Calculated properties

LaRhPN (space group P4/nmm)
functional: r2SCAN
maximum ρλ over the transport axes: 30.6 ×10⁻¹⁶ Ω m²